Simulation summary

Q: What does PBE give for Na2SeO (P31m)?
A: The energy of formation is -0.97 eV/atom.

Q: What does PBE0@PBE give for BaCaYBiO6 (F-43m)?
A: The calculated smallest direct gap is 4.376 eV.